Calculated properties

According to DFT (PBE), Cs3Cl4 (P4/mmm) has a density of 2.53 g/cm³, an energy above competing phases of 24 meV/atom and a cohesive energy of 2.85 eV/atom.
According to DFT (PBE), InPd9 (Amm2) has a density of 11.27 g/cm³, an energy above competing phases of 28 meV/atom, a cohesive energy of 3.73 eV/atom and a states at Fermi level of 2.06 per eV per atom.
At the DFT (r2SCAN) level, CuLiRb2Cl6 (Fm-3m) shows a density of 3.14 g/cm³, an energy above competing phases of 27 meV/atom and a cohesive energy of 3.02 eV/atom.
According to DFT (r2SCAN), MnMgS2 (C2/c) has a density of 3.40 g/cm³, an energy above competing phases of 48 meV/atom and a cohesive energy of 4.06 eV/atom.
At the DFT (PBE) level, Na6PdAu2 (Immm) shows a density of 4.69 g/cm³, an energy above competing phases of 42 meV/atom, a cohesive energy of 1.99 eV/atom and a states at Fermi level of 0.32 per eV per atom.
At the DFT (r2SCAN) level, Ba2CaB6O12 (R-3m) shows a density of 4.09 g/cm³, an energy above competing phases of 42 meV/atom and a cohesive energy of 6.56 eV/atom.
At the DFT (r2SCAN) level, MnHgK2F6 (Fm-3m) shows a density of 4.54 g/cm³, an energy above competing phases of 133 meV/atom and a cohesive energy of 3.64 eV/atom.
At the DFT (r2SCAN) level, K4NbC8N8 (I-4) shows a density of 1.91 g/cm³, an energy above competing phases of 208 meV/atom and a cohesive energy of 5.41 eV/atom.